Calculated properties

DFT-LDA predicts that a neutral Cu interstitial in rhombohedral Al4C3 [R-3m] (28-atom cell) (remark: doubtful) has a net spin moment of the cell of 0.000 μB and a largest spin moment on one atom of 0.000 μB.

revPBE gives a neutral Hg vacancy (site 2 of 3) in ordered Cd0.5Hg0.5S [P3m1, #156] (36-atom cell) (remark: doubtful: the moment doesn't fit the electron count, so bands are partly filled on this k-mesh) a net spin moment of the cell of 0.562 μB and a largest spin moment on one atom of 0.087 μB.

DFT-LDA predicts that neutral Ga on the Cr site in CrGaO3 [R3c, #161] (40-atom cell) has a net spin moment of the cell of 21 μB and a largest spin moment on one atom of 3.026 μB.

DFT-LDA predicts that a neutral S vacancy in CrSBr (chromium sulfide bromide) [Pmmn, #59] (36-atom cell) has a net spin moment of the cell of 38 μB and a largest spin moment on one atom of 3.415 μB.

r²SCAN predicts that a neutral Si vacancy (5-fold site) in beta-CeIr2Si2 (30-atom cell) (remark: doubtful) has a net spin moment of the cell of 4.115 μB.

DFT-LDA predicts that a neutral In vacancy (site 3 of 4) in In4Ga3As7 [Cm, #8] (42-atom cell) (remark: doubtful) has a net spin moment of the cell of 0.000 μB and a largest spin moment on one atom of 0.000 μB.

r²SCAN predicts that a substitutional Bi impurity at the Cd site in ordered Zn0.5Cd0.5Te [P-4m2, #115] (12.5% Bi) (remark: doubtful: the moment doesn't fit the electron count, so bands are partly filled on this k-mesh) has a net spin moment of the cell of 0.750 μB and a largest spin moment on one atom of 0.191 μB.

PW91+U predicts that a substitutional Mn impurity at the Cr site in CrFeO3 [R32, #155] (1 in 8) has a net spin moment of the cell of 1 μB and a largest spin moment on one atom of 4.272 μB.

GGA-PBEsol predicts that a neutral Sn vacancy (8-fold site) in ordered Sn0.5Ge0.25Si0.25O2 [I-4, #82] (24-atom cell) has a net spin moment of the cell of 4 μB and a largest spin moment on one atom of 0.449 μB.

SCAN predicts that Mg8O7N [Fmmm, #69] (close pair) has a net spin moment of the cell of 2 μB and a largest spin moment on one atom of 0.591 μB.

GGA-PBE gives a neutral Ti vacancy in TiSi2C3 [I-4m2, #119] (54-atom cell) (remark: doubtful: the moment doesn't fit the electron count, so bands are partly filled on this k-mesh) a net spin moment of the cell of 0.960 μB and a largest spin moment on one atom of 0.099 μB.

PBE+D3(BJ) predicts that a substitutional Bi impurity at the Se site (next to 3 W) in ordered W0.5Mo0.5S1.5Se0.5 [P3m1, #156] (25% Bi) (remark: doubtful) has a net spin moment of the cell of 0.188 μB and a largest spin moment on one atom of 0.084 μB.

GGA-PBEsol predicts that a substitutional S impurity at the N site in wurtzite boron nitride (1 in 36) (remark: doubtful: the moment doesn't fit the electron count, so bands are partly filled on this k-mesh) has a net spin moment of the cell of 0.778 μB and a largest spin moment on one atom of 0.029 μB.

r²SCAN predicts that the neutral N self-interstitial in ordered In0.2Al0.8N [R-3m, #166] (40-atom cell) has a net spin moment of the cell of 1 μB and a largest spin moment on one atom of 0.237 μB.

MS2 predicts that a substitutional Sn impurity at the Sb site in stibiocolumbite (SbNbO4) (25% Sn) has a net spin moment of the cell of 1 μB and a largest spin moment on one atom of 0.402 μB.

GGA-PBE gives a neutral O interstitial in calcite-type FeBO3 [R-3c] (40-atom cell) a net spin moment of the cell of 0.000 μB and a largest spin moment on one atom of 4.087 μB.

DFT-LDA gives a substitutional Ga impurity at the Cd site in CdNiS2 [P3m1, #156] (25% Ga) a net spin moment of the cell of 3.015 μB and a largest spin moment on one atom of 0.594 μB.

DFT-LDA gives a neutral As-on-Ga antisite (site 3 of 3) in Ga5AlAs6 [R3] (48-atom cell) (remark: doubtful) a net spin moment of the cell of 0.000 μB.

TPSS predicts that Sb substituting for Ge in LiGe2N3 [Cmc21] (1 in 12) has a net spin moment of the cell of 0.926 μB and a largest spin moment on one atom of 0.204 μB.

r²SCAN gives a neutral Li-on-S antisite (site 1 of 2) in LiGaS2 [Pna21] (32-atom cell) a net spin moment of the cell of 0.998 μB and a largest spin moment on one atom of 0.195 μB.

PBEsol+D3 gives a substitutional Ga impurity at the Be site in NaBeSb [P6_3/mmc, #194] (under -1.6% of biaxial strain in the (0001) plane, 1 in 8) (remark: doubtful) a net spin moment of the cell of 0.306 μB and a largest spin moment on one atom of 0.030 μB.

r²SCAN predicts that a substitutional Sb impurity at the Mg site in perovskite potassium magnesium fluoride [Pm-3m, #221] (1 in 7) has a net spin moment of the cell of 1 μB and a largest spin moment on one atom of 0.339 μB.

r²SCAN gives a substitutional S impurity at the N site (site 4 of 4) in ScAl5N6 [R3, #146] (1 in 12) (remark: doubtful: the moment doesn't fit the electron count, so bands are partly filled on this k-mesh) a net spin moment of the cell of 0.846 μB and a largest spin moment on one atom of 0.244 μB.

DFT-LDA predicts that C substituting for N (site 4 of 4) in alpha-Si3N4 [P31c] (1 in 16) has a net spin moment of the cell of 1 μB and a largest spin moment on one atom of 0.344 μB.

r2SCAN+D3(BJ)-ATM gives a substitutional Se impurity at the Sb site in ordered AlP0.5As0.25Sb0.25 [R3m, #160] (1 in 4) (remark: doubtful) a net spin moment of the cell of 0.234 μB and a largest spin moment on one atom of 0.015 μB.

DFT-LDA predicts that a substitutional P impurity at the O site in ferroelectric sodium nitrite (1 in 16) has a net spin moment of the cell of 1 μB and a largest spin moment on one atom of 0.395 μB.

WC predicts that a substitutional Bi impurity at the Sn site (next to 3 S and 3 Se) in PbSn2SSe2 [P3m1, #156] (25% Bi) (remark: doubtful) has a net spin moment of the cell of 0.000 μB and a largest spin moment on one atom of 0.000 μB.

GGA-PBE gives a substitutional Nb impurity at the Ti site (site 1 of 2) in Ti2Si3C5 [P3m1, #156] (16.7% Nb) (remark: doubtful) a net spin moment of the cell of 0.996 μB and a largest spin moment on one atom of 0.120 μB.

GGA-PBE gives a substitutional Zn impurity at the Li site (site 2 of 2) in ordered Li2Ge0.5Si0.5S3 [Cm, #8] (1 in 12) a net spin moment of the cell of 1 μB and a largest spin moment on one atom of 0.159 μB.

DFT-LDA gives a substitutional Sn impurity at the Sc site (site 1 of 3) in YSc3O6 [R3, #146] (1 in 12) (remark: doubtful) a net spin moment of the cell of 0.480 μB and a largest spin moment on one atom of 0.280 μB.

GGA-PBEsol predicts that a substitutional vanadium impurity at the Ge site in KAlGeO4 [P31c, #159] (1 in 6) has a net spin moment of the cell of 1 μB and a largest spin moment on one atom of 0.898 μB.

revPBE predicts that P substituting for C (next to 3 Hf and 1 Si) in HfSiC2 [R3m] (under +2.25% of biaxial strain in the (0001) plane (on the ordered crystal's own axes), 3.85% P) (remark: doubtful: the moment doesn't fit the electron count, so bands are partly filled on this k-mesh) has a net spin moment of the cell of 0.759 μB and a largest spin moment on one atom of 0.042 μB.